Calculated properties

| formula | symmetry | functional | remark | ΔEf [eV atom⁻¹] |
|---|---|---|---|---|
| Ag2 Al3 Pd1 Zr3 | P-62m | PBEsol | - | -0.48 |
| NbAl | Cmmm | MS1 | - | -0.32 |
| Ag3 Ba2 Li1 Y2 | I4mm | HSE06 | - | -0.16 |
| Ag1 Au2 In2 Ni3 | C222 | optB88-vdW | doubtful: it includes the strain energy of another functional's geometry | 0.01 |
| Co2 Ga5 La1 | Immm | WC | doubtful: it includes the strain energy of another functional's geometry | -0.48 |
| As1 Ge2 Hg2 P3 | C2 | PBEsol+D3(BJ) | doubtful: it includes the strain energy of another functional's geometry | 0.05 |
| Mo1 Pt1 | P4/mmm | RPA@r²SCAN | - | -0.32 |
| Ti4SnS5Se5 | P3m1 | r²SCAN+rVV10 | - | -1.24 |
| B2 Bi1 Fe1 O6 | R-3 | HSE06 | not the ground state | -1.99 |
| Hf2 Mg3 O9 Zr1 | Cmmm | rVV10 | doubtful: it includes the strain energy of another functional's geometry | -2.85 |
| As1 Bi1 La4 P1 Sb1 | P2/m | PBEsol | - | -1.33 |
| Cs1 H1 I1 Rb3 Te1 | Imm2 | PBEsol | - | -0.94 |
| CsRbLi2Br4 | Amm2 | WC | doubtful: it includes the strain energy of another functional's geometry | -1.77 |
| Pt1 Rh1 | R-3m | PBEsol | - | 0.00 |
| NiWTe | P3m1 | RPA@r²SCAN | doubtful: it includes the strain energy of another functional's geometry | 0.64 |
| Sb1 Si1 V1 | P4/nmm | LDA | doubtful: it includes the strain energy of another functional's geometry | -0.36 |